Formula, Space group, System, Functional, Remark, Result
CdMg7S6Se2, P3m1, +1% biaxial strain in the (0001) plane, PBEsol, -, hole conductivity effective mass (directional harmonic mean) 0.647 m_e; energy relative to the unstrained structure 1.317 meV atom⁻¹; mean biaxial stress (tension positive) 0.938 GPa
AlSCl, R3m, -, HLE17, -, computed min. direct gap 4.773 eV
Li2Ba2SbBi, P-6m2, "+3% shear, axes [0001] and [11-20]", PBEsol, doubtful, CBM effective mass 0.32 m_e
MnPd, P4/mmm, -, rVV10, not the ground state; doubtful: it relaxed to a cell whose proportions differ from the given one's by over 8%, magnetization M 2.21 Bohr magnetons per atom
Fe2Au3Ge, P63/mmc, -, r2SCAN, -, computed E_g 0.00 eV
CaMgGa4, P6/mmm, keeping the SrMgGa4 lattice, r2SCAN, -, electronic DOS in a window of about ±0.2 eV centered on the Fermi energy 0.383 states/eV per atom
BeHg3S4, I-42m, -, vdW-DF2, doubtful: the gap is so narrow that the bands may be crossed or inverted, computed E_g 0.09 eV
Na2PdSe2, Cmc21, -, HSE06, -, computed E_g 1.60 eV
MnCoNi14, Amm2, -3.6% uniaxial strain along [010], r2SCAN, -, longest center-to-vertex distance in the Co coordination polyhedron 2.494 Å; mean lateral strain ε_lat 0.964 %
AgH2PO4, Fdd2, keeping the KH2PO4 lattice, HSE06+BSE, -, lowest direct exciton binding energy 2.289 eV
Rb2CrCl2Br2, I4/mmm, spins alternating (001) planes, PBEsol+U+SOC, -, electronic DOS in a window of about ±0.4 eV centered on the Fermi energy 0.130 states/eV per atom; maximum local spin moment 3.899 μ_B; largest single-atom μ_orb (magnitude) 0.013 μ_B
CuCoSnS4, Imma, -, PBEsol, -, cell volume per atom 17.3 Å3/atom
trimagnesium diarsenide (Mg3As2), C2/m, -, PBEsol, doubtful, CBM effective mass 0.09 m_e
Ba2BiBr, R-3m, -, HSE06, -, bulk modulus B 20 GPa
Mg4IrCu3, P4/mmm, -, HSE06, without LO-TO splitting, highest optical phonon frequency at Γ 323 cm^-1
YLa3O6, R-3, -, MACE-MPA-0 (machine-learned potential), -, bulk modulus B 84 GPa